First-principles data

[DFT-r2SCAN] NaAlO2 (sodium metaaluminate) [No. 122]: atomic volume = 12.1 Å³/atom
[DFT (LDA)] CaPbTi2O6 [No. 38] (remark: doubtful: it relaxed to a cell whose proportions differ from the given one's by over 8%): atomic volume = 11.8 Å³/atom
[SevenNet-0 (machine-learned potential)] Th2NAsO [No. 156]: atomic volume = 20.1 Å³/atom
[r²SCAN+SOC] Ca2SeF2 [No. 139]: atomic volume = 17.5 Å³/atom